CaCl2 [Fm-3m] was studied in the relaxation of a second structure type (r2SCAN), where its DFT band gap in the rutile structure equals 5.92 eV.